According to HSE06 ΔSCF on r2SCAN+rVV10 geometries, a surface Al atom (bonded to 3 O, and to F of the adsorbate; 0.2 Å above the adsorbate-free surface's top heavy atom) beside intact adsorbed hexafluorobutadiene on pristine α-Al₂O₃(0001) (coverage 0.73 per nm²) (remark: its lab check passed, but had no case like this) has a ΔBE(Al 2p3/2) vs. the substrate peak of 0.41 eV.